Simulation summary

additional magnesium atom in the amorphous Ti42Si8N50 matrix, largest-void insertion with ionic relaxation, mean of the per-site values | RPBE on r2SCAN geometries (remark: the same calculation in r2SCAN missed its lab check; a learned potential made the glass; single hops understate the barrier to diffusion) | minimum single-hop barrier: 1.34 eV | solution energy at the easiest hop's saddle against bulk Mg: 1.07 eV
additional ruthenium atom in the amorphous WSi2 matrix, largest-void insertion with ionic relaxation, mean of the per-site values | r²SCAN (remark: this method missed its lab check; a learned potential made the glass; single hops understate the barrier to diffusion) | minimum single-hop barrier: 1.17 eV | solution energy at the easiest hop's saddle against bulk Ru: -0.20 eV
an extra Cu atom in amorphous W2N, relaxed from the largest voids, mean over sites | PBEsol on r2SCAN geometries (remark: the same calculation in r2SCAN missed its lab check; a learned potential made the glass; other atoms move most in some hops; the glass settled further at some sites; a lower path may be missing; single hops understate the barrier to diffusion) | minimum single-hop barrier: 0.97 eV | solution energy at the easiest hop's saddle against bulk Cu: 1.66 eV
an extra W atom in amorphous Hf41Si11N48, relaxed from the largest voids, mean over sites | PBEsol on r2SCAN geometries (remark: the same calculation in r2SCAN missed its lab check; a learned potential made the glass; single hops understate the barrier to diffusion) | minimum single-hop barrier: 1.53 eV | solution energy at the easiest hop's saddle against bulk W: 2.91 eV
an extra W atom in amorphous Ta4N, relaxed from the largest voids, mean over sites | RPBE on r2SCAN geometries (remark: the same calculation in r2SCAN missed its lab check; a learned potential made the glass; single hops understate the barrier to diffusion) | minimum single-hop barrier: 2.13 eV | solution energy at the easiest hop's saddle against bulk W: 2.85 eV
an extra Na atom in amorphous Ta75Si25, relaxed from the largest voids, mean over sites | r²SCAN (remark: this method missed its lab check; a learned potential made the glass; single hops understate the barrier to diffusion) | minimum single-hop barrier: 1.04 eV | solution energy at the easiest hop's saddle against bulk Na: 5.18 eV
additional titanium atom in the amorphous WSi2 matrix, largest-void insertion with ionic relaxation, mean of the per-site values | PBEsol on r2SCAN geometries (remark: the same calculation in r2SCAN missed its lab check; a learned potential made the glass; single hops understate the barrier to diffusion) | minimum single-hop barrier: 1.37 eV | solution energy at the easiest hop's saddle against bulk Ti: 0.04 eV
additional titanium atom in the amorphous Ru80P20 matrix, largest-void insertion with ionic relaxation, mean of the per-site values | PBEsol on r2SCAN geometries (remark: the same calculation in r2SCAN missed its lab check; a learned potential made the glass; other atoms move most in some hops; single hops understate the barrier to diffusion) | minimum single-hop barrier: 1.87 eV
an extra Mo atom in amorphous NbN, relaxed from the largest voids, mean over sites | r²SCAN (remark: this method missed its lab check; a learned potential made the glass; the glass settled further at some sites; other atoms move most in some hops; single hops understate the barrier to diffusion) | minimum single-hop barrier: 1.74 eV | solution energy at the easiest hop's saddle against bulk Mo: 2.62 eV
additional bismuth atom in the amorphous Ta36Si14N50 matrix, largest-void insertion with ionic relaxation, mean of the per-site values | PBEsol on r2SCAN geometries (remark: the same calculation in r2SCAN missed its lab check; a learned potential made the glass; some hops end in hardly any well; the glass settled further at some sites; other atoms move most in some hops; single hops understate the barrier to diffusion) | minimum single-hop barrier: 2.11 eV | solution energy at the easiest hop's saddle against bulk Bi: 3.80 eV
additional aluminum atom in the amorphous TaB2 matrix, largest-void insertion with ionic relaxation, mean of the per-site values | PBEsol on r2SCAN geometries (remark: the same calculation in r2SCAN missed its lab check; a learned potential made the glass; other atoms move most in some hops; the glass settled further at some sites; single hops understate the barrier to diffusion) | minimum single-hop barrier: 2.14 eV | solution energy at the easiest hop's saddle against bulk Al: 2.38 eV
additional ruthenium atom in the amorphous W50Si20N30 matrix, largest-void insertion with ionic relaxation, mean of the per-site values | PBEsol on r2SCAN geometries (remark: the same calculation in r2SCAN missed its lab check; a learned potential made the glass; single hops understate the barrier to diffusion) | minimum single-hop barrier: 1.43 eV | solution energy at the easiest hop's saddle against bulk Ru: 1.56 eV
additional tungsten atom in the amorphous TaN matrix, largest-void insertion with ionic relaxation, mean of the per-site values | r²SCAN (remark: this method missed its lab check; a learned potential made the glass; other atoms move most in some hops; the glass settled further at some sites; some hops end in hardly any well; single hops understate the barrier to diffusion) | minimum single-hop barrier: 1.94 eV | solution energy at the easiest hop's saddle against bulk W: 3.25 eV
additional lanthanum atom in the amorphous Ta4N5 matrix, largest-void insertion with ionic relaxation, mean of the per-site values | RPBE on r2SCAN geometries (remark: the same calculation in r2SCAN missed its lab check; a learned potential made the glass; other atoms move most in some hops; the glass settled further at some sites; single hops understate the barrier to diffusion) | minimum single-hop barrier: 1.96 eV | solution energy at the easiest hop's saddle against bulk La: 1.24 eV
additional titanium atom in the amorphous TiSi matrix, largest-void insertion with ionic relaxation, mean of the per-site values | r²SCAN (remark: this method missed its lab check; a learned potential made the glass; single hops understate the barrier to diffusion) | minimum single-hop barrier: 1.37 eV | solution energy at the easiest hop's saddle against bulk Ti: 1.15 eV
additional tungsten atom in the amorphous Ta50C25N25 matrix, largest-void insertion with ionic relaxation, mean of the per-site values | RPBE on r2SCAN geometries (remark: the same calculation in r2SCAN missed its lab check; a learned potential made the glass; the glass settled further at some sites; single hops understate the barrier to diffusion) | minimum single-hop barrier: 2.22 eV | solution energy at the easiest hop's saddle against bulk W: 3.02 eV